Relaxed structures from a DFT study of the step O-H* + SiMe3(NMe2) → O-SiMe3* + HNMe2 on α-quartz SiO2(10-10) with 7.6 vicinal silanols per nm²

They can include metastable forms, forms that only their symmetry keeps from distorting, and reference structures, such as a clean host or a free molecule. Many lattices were held, and may come from another functional. Learned potentials proposed many of the starting structures, and made any amorphous part.

A slab (20 H, 70 O and 30 Si atoms), relaxed in HSE06-D3(BJ) with the first 50 atoms held:
120
Lattice="11.1211 0 0 0.9374 11.7659 0 0 0 19" pbc="T T F"
O 2.27 1.44 4.75
H 1.326 1.627 4.808
O 9.13 3.794 4.75
H 8.186 3.98 4.808
O 4.869 6.147 4.75
H 3.925 6.333 4.808
O 11.729 8.5 4.75
H 10.785 8.686 4.808
O 7.468 10.853 4.75
H 6.524 11.04 4.808
H 9.507 0.821 4.9
H 5.245 3.174 4.9
H 0.985 5.527 4.9
H 7.845 7.88 4.9
H 3.584 10.234 4.9
O 10.154 1.363 5.357
O 5.893 3.716 5.357
O 1.633 6.069 5.357
O 8.493 8.422 5.357
O 4.232 10.776 5.357
Si 2.844 0.477 5.916
Si 9.704 2.83 5.916
Si 5.443 5.183 5.916
Si 1.182 7.536 5.916
Si 8.042 9.889 5.916
O 4.239 1.069 6.479
O 11.099 3.422 6.479
O 6.838 5.776 6.479
O 2.577 8.129 6.479
O 9.437 10.482 6.479
O 1.736 0.404 7.085
O 8.596 2.757 7.085
O 4.335 5.111 7.085
O 11.195 7.464 7.085
O 6.935 9.817 7.085
O 6.589 1.14 7.647
O 2.328 3.493 7.647
O 9.188 5.846 7.647
O 4.928 8.199 7.647
O 11.788 10.553 7.647
Si 5.005 1.33 7.873
Si 0.744 3.684 7.873
Si 7.604 6.037 7.873
Si 3.343 8.39 7.873
Si 10.203 10.743 7.873
Si 8.002 1.723 8.175
Si 3.741 4.076 8.175
Si 10.601 6.429 8.175
Si 6.34 8.782 8.175
Si 2.079 11.135 8.175
O 8.998 0.479 8.399
O 4.734 2.831 8.401
O 0.473 5.184 8.4
O 7.334 7.538 8.4
O 3.074 9.892 8.4
O 4.464 0.284 8.971
O 11.32 2.642 8.973
O 7.057 4.992 8.969
O 2.795 7.347 8.971
O 9.658 9.699 8.971
O 0.95 0.163 9.558
O 7.81 2.513 9.56
O 3.549 4.868 9.559
O 10.405 7.219 9.559
O 6.144 9.571 9.56
Si 0.601 1.623 10.148
Si 7.463 3.975 10.147
Si 3.204 6.329 10.147
Si 10.068 8.682 10.146
Si 5.802 11.032 10.149
O 1.909 2.19 10.908
O 8.774 4.541 10.901
O 4.516 6.896 10.897
O 11.382 9.252 10.892
O 7.112 11.596 10.906
O 10.454 1.484 11.131
O 6.196 3.843 11.131
O 1.943 6.196 11.137
O 8.812 8.551 11.144
O 4.536 10.9 11.133
O 4.258 2.33 12.13
O 11.121 4.68 12.119
O 6.862 7.036 12.116
O 2.601 9.378 12.132
O 9.457 11.739 12.141
Si 6.934 0.202 12.277
Si 2.674 2.558 12.276
Si 9.538 4.905 12.271
Si 5.279 7.265 12.267
Si 1.016 9.613 12.268
Si 9.981 0.618 12.413
Si 5.716 2.977 12.411
Si 1.455 5.329 12.413
Si 8.317 7.68 12.414
Si 4.056 10.034 12.412
O 6.731 1.751 12.644
O 5.073 8.811 12.645
O 11.936 11.16 12.641
O 2.468 4.104 12.652
O 9.323 6.449 12.654
O 2.142 1.603 13.49
O 9.013 3.944 13.483
O 4.746 6.312 13.481
O 11.589 8.66 13.476
O 7.329 11.019 13.49
O 10.139 1.513 13.744
O 5.864 3.874 13.742
O 1.586 6.225 13.746
O 8.444 8.575 13.748
H 10.665 8.736 13.75
O 4.198 10.933 13.743
H 2.832 0.045 13.751
H 1.213 1.661 13.754
H 9.71 2.391 13.756
H 8.088 4.006 13.757
H 5.437 4.753 13.751
H 3.822 6.38 13.756
H 1.155 7.101 13.753
H 8.013 9.452 13.756
H 6.4 11.083 13.753

A slab (3 C, 28 H, 70 O and 31 Si atoms), relaxed in r2SCAN+rVV10 with the first 50 atoms held:
132
Lattice="11.1211 0 0 0.9374 11.7659 0 0 0 22" pbc="T T F"
O 2.27 1.44 4.75
H 1.326 1.627 4.808
O 9.13 3.794 4.75
H 8.186 3.98 4.808
O 4.869 6.147 4.75
H 3.925 6.333 4.808
O 11.729 8.5 4.75
H 10.785 8.686 4.808
O 7.468 10.853 4.75
H 6.524 11.04 4.808
H 9.507 0.821 4.9
H 5.245 3.174 4.9
H 0.985 5.527 4.9
H 7.845 7.88 4.9
H 3.584 10.234 4.9
O 10.154 1.363 5.357
O 5.893 3.716 5.357
O 1.633 6.069 5.357
O 8.493 8.422 5.357
O 4.232 10.776 5.357
Si 2.844 0.477 5.916
Si 9.704 2.83 5.916
Si 5.443 5.183 5.916
Si 1.182 7.536 5.916
Si 8.042 9.889 5.916
O 4.239 1.069 6.479
O 11.099 3.422 6.479
O 6.838 5.776 6.479
O 2.577 8.129 6.479
O 9.437 10.482 6.479
O 1.736 0.404 7.085
O 8.596 2.757 7.085
O 4.335 5.111 7.085
O 11.195 7.464 7.085
O 6.935 9.817 7.085
O 6.589 1.14 7.647
O 2.328 3.493 7.647
O 9.188 5.846 7.647
O 4.928 8.199 7.647
O 11.788 10.553 7.647
Si 5.005 1.33 7.873
Si 0.744 3.684 7.873
Si 7.604 6.037 7.873
Si 3.343 8.39 7.873
Si 10.203 10.743 7.873
Si 8.002 1.723 8.175
Si 3.741 4.076 8.175
Si 10.601 6.429 8.175
Si 6.34 8.782 8.175
Si 2.079 11.135 8.175
O 9.005 0.482 8.403
O 4.746 2.837 8.4
O 0.485 5.189 8.405
O 7.344 7.543 8.398
O 3.082 9.895 8.403
O 11.274 2.627 8.94
O 4.448 0.284 8.967
O 7.084 5.003 9.005
O 2.79 7.34 8.966
O 9.645 9.695 8.966
O 0.937 0.151 9.566
O 7.792 2.509 9.569
O 3.548 4.86 9.569
O 10.401 7.21 9.569
O 6.14 9.571 9.567
Si 0.547 1.616 10.127
Si 3.223 6.334 10.148
Si 10.047 8.676 10.148
Si 7.459 3.968 10.189
Si 5.785 11.037 10.154
O 1.832 2.224 10.889
O 4.554 6.91 10.872
O 11.362 9.246 10.905
O 7.092 11.604 10.926
O 8.772 4.483 10.991
O 10.382 1.456 11.087
O 8.771 8.546 11.127
O 4.501 10.91 11.125
O 6.182 3.858 11.171
O 1.973 6.225 11.159
O 4.227 2.233 11.993
O 11.152 4.683 12.118
Si 2.664 2.537 12.232
O 6.87 7.006 12.184
O 2.598 9.353 12.151
O 9.424 11.72 12.194
Si 6.897 0.209 12.312
Si 9.562 4.907 12.331
Si 5.282 7.271 12.27
Si 1.01 9.601 12.278
Si 9.958 0.603 12.396
Si 5.636 2.954 12.404
Si 1.491 5.321 12.414
Si 8.327 7.68 12.424
Si 4.052 10.034 12.411
O 2.518 4.095 12.628
O 5.105 8.832 12.624
O 11.933 11.159 12.638
O 6.69 1.761 12.684
O 9.38 6.479 12.651
O 2.125 1.592 13.456
O 4.668 6.35 13.473
O 11.583 8.655 13.495
O 7.288 11.014 13.518
H 9.725 2.427 13.648
O 9.038 4.029 13.589
H 2.826 0.048 13.745
O 10.158 1.548 13.695
H 1.183 1.641 13.692
H 5.158 4.716 13.706
H 3.728 6.441 13.707
O 8.493 8.608 13.739
H 10.64 8.704 13.726
O 4.192 10.93 13.748
O 5.508 3.804 13.757
O 1.625 6.216 13.759
H 1.183 7.093 13.754
H 8.033 9.477 13.75
H 6.347 11.052 13.759
H 6.897 5.805 14.986
Si 8.815 4.266 15.258
H 8.375 6.718 15.343
H 6.948 2.674 15.446
H 11.081 5.249 15.557
C 7.824 5.801 15.564
H 8.499 1.844 15.697
H 11.107 3.498 15.8
C 7.94 2.762 15.893
C 10.524 4.407 15.98
H 7.544 5.833 16.623
H 7.815 2.849 16.978
H 10.475 4.554 17.063

A slab (3 C, 28 H, 70 O and 31 Si atoms), relaxed in rev-vdW-DF2 with the first 50 atoms held:
132
Lattice="11.1211 0 0 0.9374 11.7659 0 0 0 22" pbc="T T F"
O 2.27 1.44 4.75
H 1.326 1.627 4.808
O 9.13 3.794 4.75
H 8.186 3.98 4.808
O 4.869 6.147 4.75
H 3.925 6.333 4.808
O 11.729 8.5 4.75
H 10.785 8.686 4.808
O 7.468 10.853 4.75
H 6.524 11.04 4.808
H 9.507 0.821 4.9
H 5.245 3.174 4.9
H 0.985 5.527 4.9
H 7.845 7.88 4.9
H 3.584 10.234 4.9
O 10.154 1.363 5.357
O 5.893 3.716 5.357
O 1.633 6.069 5.357
O 8.493 8.422 5.357
O 4.232 10.776 5.357
Si 2.844 0.477 5.916
Si 9.704 2.83 5.916
Si 5.443 5.183 5.916
Si 1.182 7.536 5.916
Si 8.042 9.889 5.916
O 4.239 1.069 6.479
O 11.099 3.422 6.479
O 6.838 5.776 6.479
O 2.577 8.129 6.479
O 9.437 10.482 6.479
O 1.736 0.404 7.085
O 8.596 2.757 7.085
O 4.335 5.111 7.085
O 11.195 7.464 7.085
O 6.935 9.817 7.085
O 6.589 1.14 7.647
O 2.328 3.493 7.647
O 9.188 5.846 7.647
O 4.928 8.199 7.647
O 11.788 10.553 7.647
Si 5.005 1.33 7.873
Si 0.744 3.684 7.873
Si 7.604 6.037 7.873
Si 3.343 8.39 7.873
Si 10.203 10.743 7.873
Si 8.002 1.723 8.175
Si 3.741 4.076 8.175
Si 10.601 6.429 8.175
Si 6.34 8.782 8.175
Si 2.079 11.135 8.175
O 9.022 0.488 8.416
O 4.763 2.844 8.412
O 0.502 5.195 8.418
O 7.362 7.55 8.411
O 3.099 9.901 8.416
O 4.436 0.287 8.982
O 11.261 2.63 8.954
O 7.071 5.006 9.019
O 2.777 7.343 8.98
O 9.634 9.697 8.982
O 0.936 0.145 9.585
O 7.788 2.502 9.588
O 3.546 4.853 9.588
O 10.399 7.202 9.588
O 6.139 9.565 9.586
Si 0.54 1.616 10.155
Si 7.451 3.969 10.218
Si 3.215 6.335 10.175
Si 10.04 8.675 10.176
Si 5.778 11.037 10.182
O 1.833 2.228 10.927
O 4.555 6.913 10.91
O 11.365 9.245 10.942
O 8.773 4.483 11.029
O 7.093 11.605 10.966
O 10.36 1.459 11.118
O 6.162 3.866 11.206
O 1.951 6.231 11.19
O 8.753 8.547 11.161
O 4.479 10.914 11.156
O 4.234 2.196 12.059
O 11.158 4.644 12.183
O 2.607 9.314 12.223
Si 2.662 2.53 12.289
O 6.875 6.967 12.253
Si 5.279 7.264 12.326
Si 1.009 9.592 12.334
O 9.431 11.682 12.261
Si 6.896 0.203 12.37
Si 9.964 0.602 12.448
Si 9.559 4.896 12.391
Si 5.641 2.956 12.463
Si 1.495 5.321 12.466
Si 8.331 7.678 12.479
Si 4.058 10.035 12.466
O 6.727 1.773 12.739
O 2.551 4.104 12.68
O 9.409 6.484 12.711
O 5.142 8.843 12.674
O 11.97 11.168 12.687
O 2.103 1.593 13.528
O 4.644 6.355 13.545
O 11.559 8.655 13.566
O 7.27 11.015 13.592
H 9.729 2.446 13.705
O 9.021 4.018 13.661
H 2.819 0.065 13.811
O 10.176 1.559 13.754
H 1.147 1.65 13.756
O 5.511 3.813 13.825
H 5.136 4.729 13.772
O 1.637 6.23 13.818
H 3.69 6.456 13.772
H 1.173 7.111 13.816
O 8.509 8.619 13.801
H 10.603 8.72 13.795
H 8.029 9.492 13.816
O 4.212 10.945 13.809
H 6.316 11.065 13.83
H 6.872 5.812 15.103
Si 8.811 4.267 15.351
H 8.367 6.735 15.436
H 6.933 2.663 15.547
H 11.099 5.252 15.631
C 7.816 5.811 15.668
H 8.5 1.827 15.782
H 11.119 3.488 15.888
C 7.936 2.75 15.99
C 10.536 4.408 16.063
H 7.555 5.841 16.741
H 7.821 2.834 17.085
H 10.486 4.563 17.155

A slab (3 C, 28 H, 70 O and 31 Si atoms), relaxed in PBEsol with the first 50 atoms held:
132
Lattice="11.1211 0 0 0.9374 11.7659 0 0 0 22" pbc="T T F"
O 2.27 1.44 4.75
H 1.326 1.627 4.808
O 9.13 3.794 4.75
H 8.186 3.98 4.808
O 4.869 6.147 4.75
H 3.925 6.333 4.808
O 11.729 8.5 4.75
H 10.785 8.686 4.808
O 7.468 10.853 4.75
H 6.524 11.04 4.808
H 9.507 0.821 4.9
H 5.245 3.174 4.9
H 0.985 5.527 4.9
H 7.845 7.88 4.9
H 3.584 10.234 4.9
O 10.154 1.363 5.357
O 5.893 3.716 5.357
O 1.633 6.069 5.357
O 8.493 8.422 5.357
O 4.232 10.776 5.357
Si 2.844 0.477 5.916
Si 9.704 2.83 5.916
Si 5.443 5.183 5.916
Si 1.182 7.536 5.916
Si 8.042 9.889 5.916
O 4.239 1.069 6.479
O 11.099 3.422 6.479
O 6.838 5.776 6.479
O 2.577 8.129 6.479
O 9.437 10.482 6.479
O 1.736 0.404 7.085
O 8.596 2.757 7.085
O 4.335 5.111 7.085
O 11.195 7.464 7.085
O 6.935 9.817 7.085
O 6.589 1.14 7.647
O 2.328 3.493 7.647
O 9.188 5.846 7.647
O 4.928 8.199 7.647
O 11.788 10.553 7.647
Si 5.005 1.33 7.873
Si 0.744 3.684 7.873
Si 7.604 6.037 7.873
Si 3.343 8.39 7.873
Si 10.203 10.743 7.873
Si 8.002 1.723 8.175
Si 3.741 4.076 8.175
Si 10.601 6.429 8.175
Si 6.34 8.782 8.175
Si 2.079 11.135 8.175
O 9.015 0.486 8.41
O 4.756 2.841 8.406
O 0.495 5.192 8.413
O 7.354 7.547 8.405
O 3.091 9.898 8.411
O 4.448 0.29 8.986
O 11.267 2.631 8.955
O 7.093 5.012 9.033
O 2.791 7.344 8.982
O 9.644 9.7 8.987
O 0.944 0.152 9.578
O 7.801 2.509 9.581
O 3.561 4.86 9.581
O 10.408 7.208 9.581
O 6.152 9.572 9.579
Si 0.519 1.609 10.154
Si 7.437 3.958 10.225
Si 3.22 6.333 10.173
Si 10.026 8.669 10.177
Si 5.767 11.032 10.183
O 4.537 6.919 10.931
O 1.775 2.231 10.966
O 11.322 9.243 10.979
O 7.051 11.606 11.005
O 10.328 1.417 11.089
O 8.721 4.463 11.096
O 8.725 8.51 11.135
O 4.451 10.878 11.122
O 6.128 3.818 11.175
O 1.953 6.208 11.173
O 4.172 2.226 12.081
O 11.125 4.711 12.173
Si 2.603 2.537 12.322
O 6.828 7.016 12.299
O 2.558 9.367 12.255
O 9.378 11.747 12.306
Si 6.839 0.219 12.409
Si 9.531 4.913 12.425
Si 5.23 7.282 12.356
Si 0.959 9.604 12.367
Si 9.928 0.626 12.455
Si 5.584 2.973 12.465
Si 1.472 5.345 12.466
Si 8.297 7.7 12.484
Si 4.022 10.061 12.465
O 2.48 4.103 12.728
O 9.343 6.49 12.748
O 5.071 8.851 12.714
O 11.888 11.167 12.733
O 6.632 1.774 12.794
O 2.055 1.582 13.548
O 4.585 6.359 13.554
O 11.526 8.644 13.585
O 7.232 11.001 13.613
H 1.084 1.612 13.742
O 10.202 1.609 13.725
H 9.759 2.508 13.701
O 9.074 4.022 13.715
H 5.092 4.793 13.728
H 3.616 6.442 13.748
H 2.806 0.126 13.772
O 5.479 3.876 13.792
O 1.637 6.282 13.792
H 1.159 7.164 13.783
O 8.517 8.672 13.772
H 10.557 8.684 13.783
H 8.018 9.543 13.789
O 4.218 11.008 13.771
H 6.265 11.025 13.817
H 6.874 5.77 15.152
Si 8.845 4.29 15.396
H 8.357 6.753 15.375
H 6.953 2.717 15.548
H 11.144 5.24 15.673
C 7.842 5.828 15.678
H 8.509 1.858 15.802
C 7.95 2.785 16.015
H 11.117 3.488 16.01
C 10.553 4.428 16.132
H 7.624 5.906 16.758
H 7.815 2.856 17.108
H 10.485 4.635 17.215

A slab (3 C, 28 H, 70 O and 31 Si atoms), relaxed in HSE06-D3(BJ) with the first 50 atoms held:
132
Lattice="11.1211 0 0 0.9374 11.7659 0 0 0 22" pbc="T T F"
O 2.27 1.44 4.75
H 1.326 1.627 4.808
O 9.13 3.794 4.75
H 8.186 3.98 4.808
O 4.869 6.147 4.75
H 3.925 6.333 4.808
O 11.729 8.5 4.75
H 10.785 8.686 4.808
O 7.468 10.853 4.75
H 6.524 11.04 4.808
H 9.507 0.821 4.9
H 5.245 3.174 4.9
H 0.985 5.527 4.9
H 7.845 7.88 4.9
H 3.584 10.234 4.9
O 10.154 1.363 5.357
O 5.893 3.716 5.357
O 1.633 6.069 5.357
O 8.493 8.422 5.357
O 4.232 10.776 5.357
Si 2.844 0.477 5.916
Si 9.704 2.83 5.916
Si 5.443 5.183 5.916
Si 1.182 7.536 5.916
Si 8.042 9.889 5.916
O 4.239 1.069 6.479
O 11.099 3.422 6.479
O 6.838 5.776 6.479
O 2.577 8.129 6.479
O 9.437 10.482 6.479
O 1.736 0.404 7.085
O 8.596 2.757 7.085
O 4.335 5.111 7.085
O 11.195 7.464 7.085
O 6.935 9.817 7.085
O 6.589 1.14 7.647
O 2.328 3.493 7.647
O 9.188 5.846 7.647
O 4.928 8.199 7.647
O 11.788 10.553 7.647
Si 5.005 1.33 7.873
Si 0.744 3.684 7.873
Si 7.604 6.037 7.873
Si 3.343 8.39 7.873
Si 10.203 10.743 7.873
Si 8.002 1.723 8.175
Si 3.741 4.076 8.175
Si 10.601 6.429 8.175
Si 6.34 8.782 8.175
Si 2.079 11.135 8.175
O 8.998 0.48 8.397
O 4.736 2.833 8.395
O 0.474 5.185 8.401
O 7.334 7.54 8.394
O 3.074 9.892 8.397
O 11.293 2.632 8.947
O 4.472 0.286 8.973
O 7.098 5.007 9.011
O 2.803 7.345 8.97
O 9.662 9.698 8.97
O 0.945 0.158 9.558
O 7.794 2.512 9.561
O 3.552 4.867 9.56
O 10.402 7.215 9.561
O 6.142 9.573 9.56
Si 0.544 1.612 10.128
Si 3.227 6.334 10.146
Si 10.054 8.676 10.145
Si 7.453 3.962 10.189
Si 5.788 11.031 10.155
O 1.805 2.205 10.929
O 4.548 6.898 10.885
O 11.359 9.233 10.916
O 8.749 4.455 11.019
O 7.078 11.576 10.958
O 10.367 1.44 11.062
O 8.781 8.552 11.119
O 4.496 10.899 11.107
O 6.166 3.841 11.151
O 1.982 6.222 11.155
O 4.2 2.261 12.009
O 11.136 4.711 12.08
O 2.585 9.38 12.148
O 6.863 7.042 12.162
O 9.408 11.749 12.207
Si 6.882 0.211 12.33
Si 2.639 2.546 12.257
Si 9.555 4.912 12.334
Si 5.279 7.282 12.268
Si 1 9.611 12.281
Si 9.947 0.614 12.384
Si 5.619 2.961 12.396
Si 1.471 5.332 12.403
Si 8.323 7.692 12.409
Si 4.041 10.045 12.399
O 2.476 4.099 12.638
O 9.351 6.479 12.634
O 5.075 8.834 12.62
O 11.906 11.163 12.626
O 6.654 1.758 12.679
O 2.124 1.608 13.493
O 4.7 6.36 13.485
O 11.583 8.674 13.507
H 9.752 2.442 13.638
O 9.083 4.048 13.618
O 7.295 11.026 13.552
H 2.824 0.061 13.737
H 1.183 1.642 13.721
O 10.175 1.563 13.671
O 5.526 3.823 13.74
H 5.181 4.733 13.697
O 1.584 6.224 13.746
H 3.77 6.452 13.737
H 1.156 7.103 13.742
O 8.491 8.612 13.726
H 10.646 8.728 13.745
O 4.193 10.949 13.726
H 8.029 9.474 13.754
H 6.358 11.063 13.794
H 6.917 5.795 15.075
Si 8.859 4.277 15.283
H 8.398 6.727 15.359
H 6.984 2.693 15.457
H 11.137 5.232 15.598
C 7.867 5.809 15.611
H 8.531 1.854 15.706
C 7.975 2.772 15.908
H 11.132 3.486 15.872
C 10.561 4.407 16.024
H 7.636 5.844 16.681
H 7.849 2.855 16.992
H 10.489 4.572 17.103
